Task: estimate the r2SCAN result for Cs2Ti2O5 (space group P-43m).
Answer: formation energy -2.79 eV per atom

Task: estimate the HSE06 result for CuAu-ordered AlInAs₂.
Answer: formation energy -0.47 eV per atom

Task: estimate the r2SCAN result for FeMnCsN₂ (space group Cmme).
Answer: formation energy -0.32 eV per atom

Task: estimate the r2SCAN result for In₂Ag₃Na (space group P6mm).
Answer: formation energy -0.12 eV per atom

Q: What does r2SCAN+rVV10 give for La3NbS6 (space group R-3c) (no spin)?
A: The formation energy is -2.08 eV per atom.

Q: What does r2SCAN give for NbLaKCsO₅ (space group P4/nmm)?
A: The formation energy is -2.90 eV per atom.

Q: What does PBEsol give for AlBaBO₄ (space group R3)?
A: The formation energy is -2.80 eV per atom.

Q: What does r2SCAN+U give for MoPdKF₆ (space group P4/nmm)?
A: The formation energy is -2.38 eV per atom.